Zinc on the indium site in cubic InAs [No. 216] (net charge -1 e) was studied in r2SCAN, where its separation between the zinc atom and each of its 4 nearest arsenic atoms equals 2.49 Å.